First-principles data

Within r²SCAN with half a core hole, an O atom (neighbours Ga at 1.86 Å (which has 4 O), Zn at 1.92 Å (4 O), In at 2.15 Å (5 O), Zn at 2.38 Å (5 O)) in amorphous InGaZnO4 (defect-free, quenched sample 7, 1 eV broadening, energy scale calibrated to ZnO's measured peak) (remark: such values missed their lab check; a learned potential made the glass) is found to have an onset of the O K-edge absorption (where the cross-section reaches 0.25 Mb) of 532.21 eV, a centroid of the O K-edge absorption (over 528 to 548 eV) of 538.69 eV, a peak energy of the O K-edge absorption (1st of 2 peaks) of 535.0 eV and a peak energy of the O K-edge absorption (2nd of 2 peaks) of 537.4 eV.
Within r²SCAN with a full core hole, an O atom (neighbours Zn at 2.01 Å (which has 4 O), In at 2.14 Å (5 O), In at 2.23 Å (5 O), In at 2.32 Å (6 O)) in amorphous In-Ga-Zn-O (In:Ga:Zn = 5:1:6) (defect-free, quenched sample 4, 1 eV broadening, energy scale calibrated to ZnO's measured peak) (remark: such values missed their lab check; a learned potential made the glass) is found to have an onset of the O K-edge absorption (where the cross-section reaches 0.25 Mb) of 531.41 eV, a centroid of the O K-edge absorption (over 528 to 548 eV) of 538.09 eV, a peak energy of the O K-edge absorption (1st of 2 peaks) of 533.5 eV and a peak energy of the O K-edge absorption (2nd of 2 peaks) of 538.0 eV.
An O atom (neighbours Zn at 1.87 Å (which has 4 O), Zn at 1.94 Å (5 O), Zn at 2.03 Å (6 O), Ga at 2.04 Å (5 O)) in amorphous In-Ga-Zn-O (In:Ga:Zn = 1:1:4) (defect-free, quenched sample 3, 1 eV broadening, energy scale calibrated to ZnO's measured peak) was studied in r²SCAN with a full core hole (remark: such values missed their lab check; a learned potential made the glass), where its onset of the O K-edge absorption (where the cross-section reaches 0.25 Mb) equals 532.24 eV, its centroid of the O K-edge absorption (over 528 to 548 eV) equals 538.89 eV, its peak energy of the O K-edge absorption (1st of 4 peaks) equals 534.7 eV, its peak energy of the O K-edge absorption (2nd of 4 peaks) equals 537.2 eV, its peak energy of the O K-edge absorption (3rd of 4 peaks) equals 540.8 eV and its peak energy of the O K-edge absorption (4th of 4 peaks) equals 543.7 eV.
Within r²SCAN with half a core hole, an O atom (of a hydroxyl; neighbours Ga at 1.94 Å (which has 4 O), Zn at 2.06 Å (4 O); H at 0.972 Å; 0.97 Å from the defect) at interstitial H (charge +1; as a hydroxyl; nearest metals Ga at 2.4 Å, Zn at 2.7 Å, Zn at 2.8 Å, Zn at 2.9 Å and Ga at 3.0 Å) in amorphous In-Ga-Zn oxide (In:Ga:Zn = 3:1:1) (1 eV broadening, energy scale calibrated to ZnO's measured peak) (remark: such values missed their lab check; a learned potential made the glass) is found to have an onset of the O K-edge absorption (where the cross-section reaches 0.25 Mb) of 534.10 eV, a centroid of the O K-edge absorption (over 528 to 548 eV) of 539.99 eV, a peak energy of the O K-edge absorption (1st of 2 peaks) of 537.9 eV and a peak energy of the O K-edge absorption (2nd of 2 peaks) of 542.1 eV.
Within r²SCAN with half a core hole, an O atom (neighbours Zn at 1.98 Å (which has 4 O), In at 2.05 Å (5 O), In at 2.16 Å (6 O)) in amorphous In-Zn oxide (In:Zn = 1:1) (defect-free, quenched sample 2, 1 eV broadening, energy scale calibrated to ZnO's measured peak) (remark: such values missed their lab check; a learned potential made the glass) is found to have an onset of the O K-edge absorption (where the cross-section reaches 0.25 Mb) of 531.14 eV, a centroid of the O K-edge absorption (over 528 to 548 eV) of 538.11 eV, a peak energy of the O K-edge absorption (1st of 3 peaks) of 533.8 eV, a peak energy of the O K-edge absorption (2nd of 3 peaks) of 537.2 eV and a peak energy of the O K-edge absorption (3rd of 3 peaks) of 546.8 eV.
Within r²SCAN with half a core hole, an O atom (neighbours Ga at 1.76 Å (which has 3 O), In at 2.08 Å (5 O), Zn at 2.11 Å (4 O); 3.23 Å from the defect) at an O vacancy (charge +2; the missing O was bonded to 2 Ga and 2 Zn; nearest metals Zn at 2.4 Å, Ga at 2.4 Å, Zn at 2.5 Å, Ga at 3.0 Å and Zn at 3.1 Å) in amorphous In-Ga-Zn-O (In:Ga:Zn = 1:3:6) (1 eV broadening, energy scale calibrated to ZnO's measured peak) (remark: such values missed their lab check; a learned potential made the glass) is found to have an onset of the O K-edge absorption (where the cross-section reaches 0.25 Mb) of 531.03 eV, a centroid of the O K-edge absorption (over 528 to 548 eV) of 538.58 eV, a peak energy of the O K-edge absorption (1st of 4 peaks) of 532.6 eV, a peak energy of the O K-edge absorption (2nd of 4 peaks) of 535.2 eV, a peak energy of the O K-edge absorption (3rd of 4 peaks) of 540.9 eV and a peak energy of the O K-edge absorption (4th of 4 peaks) of 544.7 eV.
An O atom (of a hydroxyl; neighbours In at 2.13 Å (which has 6 O), In at 2.13 Å (5 O); H at 0.982 Å; 0.98 Å from the defect) at interstitial H (charge +1; as a hydroxyl; nearest metals Ga at 2.4 Å, In at 2.7 Å, In at 2.8 Å, Ga at 3.1 Å and Ga at 3.3 Å) in amorphous In-Ga oxide (In:Ga = 1:1) (1 eV broadening, energy scale calibrated to ZnO's measured peak) was studied in LAK with a full core hole on r²SCAN geometries (remark: such values missed their lab check; a learned potential made the glass), where its onset of the O K-edge absorption (where the cross-section reaches 0.25 Mb) equals 533.29 eV, its centroid of the O K-edge absorption (over 528 to 548 eV) equals 539.31 eV, its peak energy of the O K-edge absorption (1st of 3 peaks) equals 535.1 eV, its peak energy of the O K-edge absorption (2nd of 3 peaks) equals 537.7 eV and its peak energy of the O K-edge absorption (3rd of 3 peaks) equals 539.4 eV.
An O atom (of a hydroxyl; neighbours Zn at 1.94 Å (which has 5 O), In at 2.11 Å (5 O); H at 1.017 Å; 1.02 Å from the defect) at interstitial H (charge +1; as a hydroxyl; nearest metals Zn at 2.3 Å, In at 2.4 Å, Ga at 2.5 Å, Zn at 2.7 Å and In at 3.0 Å) in amorphous In-Ga-Zn-O (In:Ga:Zn = 4:2:3) (1 eV broadening, energy scale calibrated to ZnO's measured peak) was studied in r²SCAN with half a core hole (remark: such values missed their lab check; a learned potential made the glass; includes a lasting rearrangement of the glass), where its onset of the O K-edge absorption (where the cross-section reaches 0.25 Mb) equals 533.22 eV, its centroid of the O K-edge absorption (over 528 to 548 eV) equals 540.19 eV, its peak energy of the O K-edge absorption (1st of 3 peaks) equals 535.4 eV, its peak energy of the O K-edge absorption (2nd of 3 peaks) equals 537.1 eV and its peak energy of the O K-edge absorption (3rd of 3 peaks) equals 541.7 eV.
Within r²SCAN with half a core hole, an O atom (neighbours Ga at 1.79 Å (which has 4 O), Zn at 1.94 Å (4 O), Zn at 2.05 Å (4 O)) in amorphous In-Ga-Zn-O (In:Ga:Zn = 3:1:2) (defect-free, quenched sample 4, 1 eV broadening, energy scale calibrated to ZnO's measured peak) (remark: such values missed their lab check; a learned potential made the glass) is found to have an onset of the O K-edge absorption (where the cross-section reaches 0.25 Mb) of 532.21 eV, a centroid of the O K-edge absorption (over 528 to 548 eV) of 538.94 eV, a peak energy of the O K-edge absorption (1st of 2 peaks) of 536.4 eV and a peak energy of the O K-edge absorption (2nd of 2 peaks) of 544.1 eV.
Within r²SCAN with a full core hole, an O atom (neighbours Ga at 1.84 Å (which has 4 O), Ga at 1.87 Å (5 O), Zn at 2.02 Å (4 O)) in amorphous In-Ga-Zn-O (In:Ga:Zn = 1:1:2) (defect-free, quenched sample 4, 1 eV broadening, energy scale calibrated to ZnO's measured peak) (remark: such values missed their lab check; a learned potential made the glass) is found to have an onset of the O K-edge absorption (where the cross-section reaches 0.25 Mb) of 532.54 eV, a centroid of the O K-edge absorption (over 528 to 548 eV) of 538.75 eV, a peak energy of the O K-edge absorption (1st of 3 peaks) of 534.7 eV, a peak energy of the O K-edge absorption (2nd of 3 peaks) of 538.9 eV and a peak energy of the O K-edge absorption (3rd of 3 peaks) of 541.7 eV.
Within r²SCAN with a full core hole, the mean spectrum of 8 random O atoms in a-InGaO (In:Ga = 3:1) (defect-free, quenched sample 4, 1 eV broadening, energy scale calibrated to ZnO's measured peak) (remark: such values missed their lab check; a learned potential made the glass) is found to have an onset of the O K-edge absorption (where the cross-section reaches 0.25 Mb) of 531.79 eV, a centroid of the O K-edge absorption (over 528 to 548 eV) of 538.48 eV, a peak energy of the O K-edge absorption (1st of 2 peaks) of 533.6 eV and a peak energy of the O K-edge absorption (2nd of 2 peaks) of 538.1 eV.
Within LAK with a full core hole on r²SCAN geometries, an O atom (neighbours Zn at 1.95 Å (which has 4 O), Zn at 2.07 Å (4 O), Zn at 2.08 Å (4 O), In at 2.11 Å (5 O); 2.44 Å from the defect) at an O vacancy (charge 0; the missing O was bonded to 3 In and 1 Zn; nearest metals In at 2.0 Å, In at 2.0 Å, In at 2.7 Å, Zn at 2.7 Å and Zn at 2.9 Å) in a-InZnO (In:Zn = 1:3) (1 eV broadening, energy scale calibrated to ZnO's measured peak) (remark: such values missed their lab check; a learned potential made the glass; it may ionize in a larger cell) is found to have an onset of the O K-edge absorption (where the cross-section reaches 0.25 Mb) of 531.97 eV, a centroid of the O K-edge absorption (over 528 to 548 eV) of 538.18 eV, a peak energy of the O K-edge absorption (1st of 2 peaks) of 534.0 eV and a peak energy of the O K-edge absorption (2nd of 2 peaks) of 546.4 eV.